Computed values

Formula, System, Method, Remark, Result
amorphous HfO2 surface with an OH density of 6.7 nm⁻², "reaction O-H* + BuCN → O-(BuCN·H)* (BuCN = pentanenitrile), in-plane cell area 1.19 nm², pressure of the gas 10 Pa", transition-state theory on ωB97M-V//r2SCAN+rVV10, "r2SCAN+rVV10 missed its lab check on sticking probabilities; one patch of a glass that a learned potential made; the product can fall back, so it assumes a further step that takes 1 s", "log10 of the net rate per site in s⁻¹ at 150 °C, for this reaction in the absence of competing ones -8.0; log10 of the net rate per site in s⁻¹ at 250 °C, for this reaction in the absence of competing ones -6.8; log10 of the net rate per site in s⁻¹ at 350 °C, for this reaction in the absence of competing ones -7.1; log10 of the net rate per site in s⁻¹ at 450 °C, for this reaction in the absence of competing ones -8.3"
amorphous SiO2 surface with an OH density of 4.1 nm⁻², "reaction [C4H10O3P]* + Ru(chd)(CO)3 → [C4H10O3P]Ru(chd)(CO)2* + CO (Ru(chd)(CO)3 = tricarbonyl(1,3-cyclohexadiene)ruthenium) at a full inhibitor layer of butylphosphonic acid (bound by BuPO3H2 + OH* → PC4H10O3* + H2O; 3.4 per nm²), less one molecule per cell,, in-plane cell area 1.45 nm², pressure of the gas 10 Pa", transition-state theory on rev-vdW-DF2//r2SCAN+rVV10, not checked against measurements; no saddle was found; one patch of a glass that a learned potential made; the products lie above the transition state; the slab has a lower form; with estimated vibrations, "log10 of the net rate per site in s⁻¹ at 150 °C, for this reaction in the absence of competing ones -9.4; log10 of the net rate per site in s⁻¹ at 250 °C, for this reaction in the absence of competing ones -7.6; log10 of the net rate per site in s⁻¹ at 350 °C, for this reaction in the absence of competing ones -6.4"
"amorphous Si3N4, surface groups: 4.3 NH2/nm² + 4.3 NH/nm²", "reaction [C6H4N3]* + MoO2Cl2 → Cl* + [C6H4N3]MoO2Cl at a full inhibitor layer of benzotriazole (bound by benzotriazole + NH2* → C6H4N3* + NH3; 3.4 per nm²), less one molecule per cell,, in-plane cell area 1.16 nm², pressure of the gas 10 Pa", transition-state theory on optB88-vdW//r2SCAN+rVV10, "not checked against measurements; from a constrained structure, not a true saddle; its edge-sharing tetrahedra may be unusually reactive; one patch of a glass that a learned potential made; the slab has a lower form; with estimated vibrations", "log10 of the net rate per site in s⁻¹ at 250 °C, for this reaction in the absence of competing ones -0.9; log10 of the net rate per site in s⁻¹ at 400 °C, for this reaction in the absence of competing ones -0.4; log10 of the net rate per site in s⁻¹ at 550 °C, for this reaction in the absence of competing ones -0.3"
amorphous Al2O3 surface with an OH density of 7.2 nm⁻², "reaction [C5H7O2]* + Mo(CO)6 → [C5H7O2]Mo(CO)5* + CO at a full inhibitor layer of acetylacetone (enol) (bound by Hacac + OH* → C5H7O2* + H2O; 3.6 per nm²), in-plane cell area 1.11 nm², pressure of the gas 10 Pa", transition-state theory on optB88-vdW//r2SCAN+rVV10, not checked against measurements; one patch of a glass that a learned potential made; the slab has a lower form; with estimated vibrations, "log10 of the net rate per site in s⁻¹ at 150 °C, for this reaction in the absence of competing ones -6.6; log10 of the net rate per site in s⁻¹ at 250 °C, for this reaction in the absence of competing ones -5.3; log10 of the net rate per site in s⁻¹ at 350 °C, for this reaction in the absence of competing ones -4.3"
bare (100) face of TiN, "reaction RuCp2 → C10H9Ru* + H* (by C-H scission, with the H going to the surface's N; RuCp2 = bis(cyclopentadienyl)ruthenium) at a full inhibitor layer of trimethoxy(propyl)silane (bound by Si(nPr)(OMe)3 → SiC5H13O2* + CH3O*; 1.7 per nm²), in-plane cell area 1.78 nm², pressure of the gas 10 Pa", transition-state theory on optB88-vdW//r2SCAN+rVV10, "not checked against measurements; the product can fall back, so it assumes a further step that takes 1 s; with estimated vibrations", "log10 of the net rate per site in s⁻¹ at 150 °C, for this reaction in the absence of competing ones -26.8; log10 of the net rate per site in s⁻¹ at 250 °C, for this reaction in the absence of competing ones -24.0; log10 of the net rate per site in s⁻¹ at 350 °C, for this reaction in the absence of competing ones -22.1"
clean (111) facet of Cu, "reaction BuNH2 → C4H10N* + H* (by N-H scission; BuNH2 = butylamine), in-plane cell area 0.88 nm², pressure of the gas 10 Pa", transition-state theory on rev-vdW-DF2//r2SCAN+rVV10, this method missed its lab check on sticking probabilities; assumes that the H is carried off, "log10 of the net rate per site in s⁻¹ at 150 °C, for this reaction in the absence of competing ones -5.7; log10 of the net rate per site in s⁻¹ at 250 °C, for this reaction in the absence of competing ones -4.6; log10 of the net rate per site in s⁻¹ at 350 °C, for this reaction in the absence of competing ones -3.8; log10 of the net rate per site in s⁻¹ at 450 °C, for this reaction in the absence of competing ones -3.2"
clean (0001) facet of Ru, "reaction MoCl5 → MoCl4* + Cl* at a full inhibitor layer of acetic acid (bound by AcOH → C2H3O2* + ½ H2; 7.6 per nm²), less one molecule per cell,, in-plane cell area 1.57 nm², pressure of the gas 10 Pa", transition-state theory on r2SCAN+rVV10, "not checked against measurements; from a constrained structure, not a true saddle; the adsorbed precursor is ionized, so this holds only at about one per cell; the inhibitors move aside, over an unknown barrier; the product can fall back, so it assumes a further step that takes 1 s; the top may be a constrained point on the way into the layer; with estimated vibrations", "log10 of the net rate per site in s⁻¹ at 250 °C, for this reaction in the absence of competing ones 3.5; log10 of the net rate per site in s⁻¹ at 400 °C, for this reaction in the absence of competing ones 2.4; log10 of the net rate per site in s⁻¹ at 550 °C, for this reaction in the absence of competing ones -0.3"
clean (110) facet of W, "reaction Mo(NMe2)4 → Mo(NMe2)3* + NMe2* (Mo(NMe2)4 = tetrakis(dimethylamido)molybdenum) at a full inhibitor layer of bis(dimethylamino)dimethylsilane (bound by SiMe2(NMe2)2 → SiC4H12N* + C2H6N*; 1.3 per nm²), in-plane cell area 1.48 nm², pressure of the gas 10 Pa", transition-state theory on rev-vdW-DF2//r2SCAN+rVV10, "not checked against measurements; a product has no bond to the surface, and might desorb; the inhibitors move aside, over an unknown barrier; the product can fall back, so it assumes a further step that takes 1 s; with estimated vibrations", "log10 of the net rate per site in s⁻¹ at 150 °C, for this reaction in the absence of competing ones -30.0; log10 of the net rate per site in s⁻¹ at 250 °C, for this reaction in the absence of competing ones -27.4; log10 of the net rate per site in s⁻¹ at 350 °C, for this reaction in the absence of competing ones -25.9"
amorphous TiO2 surface with an OH density of 4.1 nm⁻², "reaction O-H* + Ru(EtCp)2 → O-Ru(EtCp)* + EtCpH (Ru(EtCp)2 = bis(ethylcyclopentadienyl)ruthenium) at a full inhibitor layer of acetylacetone (enol) (bound by Hacac + OH* → C5H7O2* + H2O; 2.0 per nm²), in-plane cell area 1.46 nm², pressure of the gas 10 Pa", transition-state theory on HSE06-D3(BJ)//r2SCAN+rVV10, "not checked against measurements; from a constrained structure, not a true saddle; one patch of a glass that a learned potential made; with estimated vibrations", "log10 of the net rate per site in s⁻¹ at 150 °C, for this reaction in the absence of competing ones -27.3; log10 of the net rate per site in s⁻¹ at 250 °C, for this reaction in the absence of competing ones -22.2; log10 of the net rate per site in s⁻¹ at 350 °C, for this reaction in the absence of competing ones -18.9"
"native oxide of tungsten, modeled as amorphous WO3 with 4.1 OH per nm²", "reaction O-[C3H9Si]* + Ru(EtCp)2 → O-Ru(EtCp)* + [C3H9Si]EtCp (Ru(EtCp)2 = bis(ethylcyclopentadienyl)ruthenium) at a full inhibitor layer of (dimethylamino)trimethylsilane (bound by SiMe3(NMe2) + H* → SiC3H9* + C2H7N; 2.7 per nm²), in-plane cell area 1.46 nm², pressure of the gas 10 Pa", transition-state theory on optB88-vdW//r2SCAN+rVV10, "not checked against measurements; from a constrained structure, not a true saddle; one patch of a glass that a learned potential made; the final products' energy is unknown; with estimated vibrations", "log10 of the net rate per site in s⁻¹ at 150 °C, for this reaction in the absence of competing ones -50.7; log10 of the net rate per site in s⁻¹ at 250 °C, for this reaction in the absence of competing ones -41.2; log10 of the net rate per site in s⁻¹ at 350 °C, for this reaction in the absence of competing ones -34.8"